At the WC level, Ta2TiIr (Fm-3m) shows a density of states within about 0.2 eV of the Fermi level of 0.680 states/eV per atom and a mean Fermi velocity of 4.015 10⁵ m/s. At the TPSS level, Sc4P3Se (Pm-3m) (on the lattice of Sc4As3Se) shows a density of states within about 0.2 eV of the Fermi level of 0.227 states/eV per atom. According to r2SCAN, Y2CuAu (Fm-3m) has a density of states within about 0.2 eV of the Fermi level of 0.527 states/eV per atom, a mean Fermi velocity of 4.942 10⁵ m/s, a shear modulus (Hill average) of 35.04 GPa, a Young's modulus (Hill average) of 92.58 GPa, an elastic constant C11 of 131.0 GPa and an elastic constant C12 of 63.74 GPa. At the HISS level, ordered Si0.5Sn0.5 (P3m1) (+2.4% biaxial strain in the (10-10) plane, other dimensions held) shows a density of states within about 0.2 eV of the Fermi level of 0.075 states/eV per atom.